First-principles data

formula & space group & method & remark & net magnetic moment [μB per atom] \\
\hline
HgTaS3 & Cmcm & r2SCAN & - & 0.0 \\
orthorhombic LiHS & No. 36 & r2SCAN & - & 0.0 \\
RbCaCl2F & P4/mmm & r2SCAN & - & 0.0 \\
Li2CaGeSe4 & I-4 & HSEsol & - & 0.0 \\
rhombohedral CrVO$_{3}$ & No. 148 & r2SCAN+U & - & 0.0 \\
Hg4CdO5 & Imm2 & HSE06+D3 & - & 0.0 \\
ilmenite-type ZnTiO3 & R-3 & r2SCAN+rVV10 & - & 0.0 \\
K2PdP2 & Cmcm & PBE & - & 0.0 \\
orthorhombic RbBaSi$_{4}$ & No. 20 & r2SCAN & - & 0.0 \\
BaZn4 & I4/mmm & r2SCAN & - & 0.0 \\
SrTi(BO3)2 & R-3c & r2SCAN & - & 0.0 \\
cubic Ba$_{2}$ThHfO$_{6}$ & No. 225 & r2SCAN & - & 0.0 \\
Ba3Sm4O9 & R3 & r2SCAN & 4f moments left out & 0.0 \\
cubic Ti$_{3}$SbH$_{3}$ & No. 223 & r2SCAN & - & 0.0 \\
cubic U$_{2}$CoOs & No. 198 & r2SCAN & - & 0.0 \\
monoclinic K$_{2}$O & No. 14 & r2SCAN & - & 0.0 \\
hexagonal ZrH$_{3}$ & No. 194 & r2SCAN & - & 0.0 \\
triclinic ordered Sn$_{0.2}$Ge$_{0.8}$Te & No. 1 & r2SCAN+rVV10 & - & 0.0 \\
zincblende BP & - & PBE & - & 0.0 \\
SrAgSb & P-6m2 & r2SCAN & - & 0.0 \\
YZn3P3 & P63/mmc & HSE06 & - & 0.0 \\
orthorhombic BeGeN$_{2}$ & No. 26 & HSE06 & - & 0.0 \\
monoclinic MnTi$_{2}$Br$_{6}$ & No. 12 & r2SCAN+U & - & 0.0 \\
tetragonal BaCu$_{2}$Se$_{2}$ & No. 139 & PBE & - & 0.0 \\